Crystal	Symmetry	Case	Functional	Remark	Segregation energy per As atom from the bulk to the relaxed fracture surface (negative for an embrittler) [eV]	Relative change in relaxed cleavage energy compared with the pristine crystal [%]
Ir	Fm-3m	cleavage through a sheet of As on Ir sites in the (111) plane, 3.91 As per nm² or 1 per 4 primitive cells of the plane, neutral cell, cut between atomic planes 2.22 Å apart	RPBE on rescaled r2SCAN geometries	the same calculation in r2SCAN missed its lab check	-1.63	-24.0